Calculated properties

Sc4SeS3 (Cmmm), (201) surface by DFT (r2SCAN) -> surface energy 0.61 J/m2